{"formula": "Ge2BiSb3Te8", "sg": "Pm", "xc": "r2SCAN meta-GGA", "computed direct gap Eg,dir [eV]": 0.233}